DFT results

compound & system & functional & shortest bond from adsorbate Mo to surface Ru [Å] \\
\hline
Mo(NMe2)4 adsorbed on bare Ru(0001) & undissociated, 0.99 molecules/nm² & vdW-DF2 & 2.67 \\